| Compound | Symmetry | Case | Functional | Remark | Result |
|---|---|---|---|---|---|
| Co | Fm-3m | free-standing 1.1 nm thick (110) film, 9 atomic layers | DFT (PBEsol) | this method missed its lab check on elements' work functions | work function 4.54 eV |
| initially clean MgO(100) with 8.5 nm⁻² O exchanged for S | - | 1.41 nm² cell | r²SCAN+rVV10 | a rebuilt layer, which a real surface needn't reach | mean Bader charge before the modification (lifted surface Mg bonded to 4 S of the added atoms) 1.74 e; mean Bader charge after the modification (lifted surface Mg bonded to 4 S of the added atoms) 1.67 e |